formula & system & method & remark & maximum Gibbs energy rise from the reactants or any minimum to a later transition state at 25 °C [kJ/mol] & log10 of the Eyring rate constant per bond (s⁻¹) at 25 °C and 1 M etchant \\
\hline
cleavage of the Ga–N bond by HF in water for the Ga(NH2)2(NH3)-NHGa(NH2)2(NH3) cluster model of GaN & extra explicit waters: 3, etchant: 1 M, path: new group binds to the metal first & r2SCAN-D4/SMD//B3LYP-D4 & this method missed its lab check; the metal has fewer neighbors than in many solids, so may react far more easily than its film; the metal may hold too few waters; ωB97M-V's barriers on metals are below measured ones; forms with a further bridge, which can be much lower, were left out & 61.3 & 2.1 \\